Computed values

the fourth transition state in the aqueous cleavage of the Y-O bond of Y(OH)F(H2O)-OY(OH)2(H2O) (a cluster model of Y2O3) by H3PO4 (3 further explicit waters, etchant at 1 mol/L, a path on which the metal first binds the new group; at this point: Y-O breaks) was studied in B3LYP-D4/C-PCM (remark: the vibrations don't confirm a saddle), where its Y–O(leaving group) distance equals 3.374 Å and its modulus of the imaginary frequency ω$_{i}$ equals 19 cm⁻¹.